DFT results

GFN1-xTB (tight binding) gives AlB3N3As [Imm2] (remark: doubtful: it relaxed to a cell whose proportions differ from the given one's by over 8%) a theoretical minimum direct band gap of 1.699 eV. PBEsol gives chalcopyrite MgSiN2 (under uniaxial strain of -0.8% in the [001] direction) a V/N of 10.6 Å³ per atom. r2SCAN0 predicts that TiZrPb2O6 [Pmm2] (initial symmetry Pmm2) has a theoretical minimum direct band gap of 4.674 eV. WC gives L11 CuNi [R-3m] (ε_biax = -1% in the (0001) plane) (remark: doubtful) an average DOS within approximately ±0.2 eV of the Fermi level of 0.816 states/eV per atom.